BaHfZnAs3 (space group P21/m) by r2SCAN+rVV10 -> states at Fermi level with spin-orbit coupling 0.38 per eV per atom
CoTa2F12 (space group P-1) by r2SCAN+U+rVV10 shifted to the HSE06 gap -> refractive index at long wavelengths 1.57, electronic permittivity 2.46, refractive index at 589 nm 1.58, birefringence at long wavelengths 0.018, birefringence at 589 nm 0.019, Abbe number 59